DFT results

Ba1 In2 Te4 (No. 97); G0W0 with spin-orbit coupling; calculated band gap 1.72 eV
Be6 Ni5 (No. 71), (011)-oriented surface, without spin polarization; r²SCAN; surface energy 2.29 J/m2
AcSn3 (R-3m); r²SCAN; formation energy -0.50 eV/atom
Tl3PbAl7O13 (R3c); r²SCAN; formation energy -2.58 eV/atom
Si1 Ti5 (No. 155); r²SCAN; formation energy -0.30 eV/atom
Al15 As15 Ge2 S16 Zn16 (No. 160); r²SCANh; calculated band gap 1.92 eV
Fe1 Ni4 O5 (No. 87); r²SCAN; volume 9.2 Å³/atom
Fe4GaS8 (F-43m); r²SCAN+rVV10; bulk modulus 73 GPa